First-principles data

According to r2SCAN, O vacancy near the amorphous Al2O3/amorphous InGa3Zn2O8 interface (z = 1.9 Å into a-Al2O3 (z = 0 at interface 1), bonding neighbors: 2 Al, 1 Ga, EF = 0 at the a-InGa3Zn2O8 VBM, O2 molecules as chemical potential reference) (remark: one site in one model; not checked against measurements) has a formation energy for a defect charge of +1 of 3.24 eV and a formation energy for a defect charge of 0 of 5.37 eV.
According to HSE06-D3(BJ)//r²SCAN+rVV10 with a CCSD(T) cluster correction, the reaction Br* + H* → HBr(g) (recombinative desorption) at two bonded surface atoms (Ge-Br and Ge-H) on otherwise H-terminated Ge(110) (slab model with a 1.36 nm² lateral cell) (remark: r2SCAN+rVV10 missed its lab check on barriers) has a ΔE‡ of 2.14 eV, a ΔE‡_rev (adsorbed products) of 0.13 eV and an energetic span of the reaction path, desorption included (largest rise from any state to a later one) of 2.34 eV.